Computed values

Compound	Case	Theory	Remark	In 3d5/2 binding energy shift relative to the substrate peak [eV]
clean amorphous InGaZnO4 surface	surface In atom (bonded to 4 O, and to Cl of the adsorbate; 1.1 Å below the adsorbate-free surface's top heavy atom) beside intact adsorbed AlCl3, areal coverage of 0.86 per square nanometer	HSE06 ΔSCF on r2SCAN+rVV10 geometries	its lab check passed, but had no case like this; one small patch, and a learned potential made the glass	0.11